Computed values

## ReMoS₃Se [Pmn2₁], atomically thin sheet, layer number N = 1
PBE+D3(BJ) results
⟨dNN⟩: 2.411 Å
out-of-plane distance between the outermost atoms: 3.471 Å
a-axis lattice constant: 3.128 Å
lattice parameter b: 5.493 Å

## Mo₃RbTe₃ [P6₃/m], substitutional lanthanum on the rubidium site, on 1 of 4 sublattice sites
GGA-PBE results
remark: doubtful
substitutional energy: 0.61 eV

## 4H-SiC [P63mc], neutral C-on-Si antisite (site 2 of 2), 32-atom cell, C-rich
PET-OMAD-S (machine-learned potential) results
formation enthalpy: 3.20 eV

## molybdenum monoboride (MoB) [I4₁/amd], (110) facet, 4.4 Å slab
LDA results
surface energy: 3.21 J/m²

## tetragonal diiron boride [I4/mcm], (101) facet, 6.4 Å slab
optB86b-vdW results
density of states within about 0.2 eV of the Fermi energy: 0.866 states/eV per atom
spin polarization near the Fermi level: -37.52 %
maximum local spin moment: 2.466 μB

## Li3As [Pm-3m], (111) surface, 6.8 Å film
GGA-PBEsol results
density of states within about 0.2 eV of the Fermi energy: 0.394 states/eV per atom

## Sn₂CdCl₆ [P3̄1m]
HSE06@PBE results
theoretical energy band gap: 2.43 eV

## SnSi4C5 [Cm], neutral Si vacancy (site 4 of 4), 30-atom cell, from the pure elements
PBE+D3 results
remark: doubtful: it includes the strain energy of another functional's geometry
formation enthalpy: 7.89 eV